{"formula": "Ti6MoCo5", "sg": "Cmmm", "case": "(010) surface, 12.5 Å film", "xc": "hybrid DFT (HSE06)", "remark": "doubtful: it includes the strain energy of another functional's geometry", "surface formation energy [J m-2]": 1.96}
{"formula": "(001)-oriented orthorhombic Zr3CoSi2 surface", "sg": "Pnma", "case": "10.3 Å film", "xc": "DFT (PBEsol)", "surface formation energy [J m-2]": 1.97}
{"formula": "KLaSSe", "sg": "R3m", "case": "(11-20) surface, 6.5 Å film", "xc": "GAM", "remark": "doubtful: it includes the strain energy of another functional's geometry", "surface formation energy [J m-2]": 0.60}
{"formula": "double perovskite barium lutetium tantalate", "case": "Mo_Ta, 1 in 4", "xc": "hybrid DFT (HSE06)", "M_tot per cell [μB]": 1, "highest spin magnetic moment among all atomic sites [μB]": 0.810}
{"formula": "ZrVNb6", "sg": "Amm2", "xc": "DFT (r2SCAN)", "cell volume per atom [Å³/atom]": 18.0}
{"formula": "tetragonal Eu3Bi2S4F4", "sg": "I4/mmm", "case": "two-dimensional (2D) nanosheet, 2 layers", "xc": "r²SCAN+D3(BJ)", "net magnetic moment μ [μB per atom]": 1.59}
{"formula": "(110)-oriented tetragonal Hf2RhAu3 surface", "sg": "P4mm", "case": "9.8 Å film", "xc": "r²SCAN+SOC", "average DOS within approximately ±0.2 eV of the Fermi level [states/eV per atom]": 0.447}
{"formula": "orthorhombic NiRu2Si2", "sg": "Pmma", "xc": "DFT (PBEsol)", "average DOS within approximately ±0.4 eV of the Fermi level [states/eV per atom]": 0.830}
{"formula": "tetragonal Rb2NbO3F", "sg": "I4mm", "xc": "hybrid DFT (HSE06)", "cell volume per atom [Å³/atom]": 16.7}
{"formula": "(010)-oriented orthorhombic BaPtBi3 surface", "sg": "Pmn21", "case": "6.5 Å film", "xc": "r²SCAN+D3(BJ)", "average DOS within approximately ±0.2 eV of the Fermi level [states/eV per atom]": 0.704}
{"formula": "Y4Pd2Ag", "sg": "R-3m", "xc": "DFT (PBEsol)", "remark": "without LO-TO splitting", "highest optical phonon frequency at Γ [cm-1]": 164}
{"formula": "monoclinic barium pyroselenite", "sg": "C2/c", "case": "two-dimensional (2D) nanosheet, 2 layers", "xc": "r²SCAN+D3(BJ)", "CBM depth below vacuum [eV]": 2.85}
{"formula": "orthorhombic ScPoBr", "sg": "Pmmn", "xc": "BEEF-vdW", "softest optical mode frequency at q = 0 (negative if unstable) [cm-1]": 39.42}
{"formula": "(100)-oriented tetragonal CuZrP2 surface", "sg": "P4/nmm", "case": "8.9 Å film", "xc": "BLYP", "remark": "doubtful: it includes the strain energy of another functional's geometry", "surface formation energy [J m-2]": 1.01}
{"formula": "monoclinic TiSn2TaSe8", "sg": "C2/m", "case": "Sn_Se^{×} (site 3 of 4), 24-atom cell, from the pure elements", "xc": "rVV10", "defect formation energy [eV]": 0.71}
{"formula": "IrSn", "sg": "P-3m1", "xc": "r²SCAN+SOC", "average DOS within approximately ±0.4 eV of the Fermi level [states/eV per atom]": 0.447}
{"formula": "(11-20)-oriented rhombohedral potassium sulfhydrate surface", "sg": "R3m", "case": "4.9 Å film", "xc": "DFT (PBEsol)", "E_vac − E_VBM [eV]": 5.05}
{"formula": "orthorhombic CdHg4SSe4", "sg": "Imm2", "case": "v_Se^{×} (site 3 of 4), 30-atom cell, from the pure elements", "xc": "PET-OMAD-S (machine-learned potential)", "defect formation energy [eV]": 1.77}
{"formula": "(001)-oriented alpha-RhBi2 surface", "case": "6.2 Å film", "observed": "bulk RhBi2 (phase not stated): band gap = 0 eV (a metal, no gap)", "xc": "hybrid DFT (HSE06)", "calculated Eg [eV]": 0.00}
{"formula": "RhCu5", "sg": "C2/m", "case": "(010) surface, 5.4 Å film", "xc": "hybrid DFT (HSE06)", "average DOS within approximately ±0.2 eV of the Fermi level [states/eV per atom]": 0.302}
{"formula": "orthorhombic Ir2Si", "sg": "Pnma", "case": "Cu_Si, 1 in 8", "xc": "DFT (PBEsol)", "ΔE_sub [eV]": 2.29}
{"formula": "orthorhombic Mg2YAg", "sg": "Cmcm", "case": "Ag_Mg^{×}, 32-atom cell, from the pure elements", "xc": "DFT (PBEsol)", "defect formation energy [eV]": -0.08}
{"formula": "tetragonal YNpSb2", "sg": "P4/mmm", "case": "La_Np, 1 in 8", "xc": "MACE-MPA-0 (machine-learned potential)", "ΔE_sub [eV]": -2.08}
{"formula": "(010)-oriented orthorhombic Ba2IrO3 surface", "sg": "Immm", "case": "8.0 Å film", "xc": "DFT (LDA)", "average DOS within approximately ±0.2 eV of the Fermi level [states/eV per atom]": 0.463}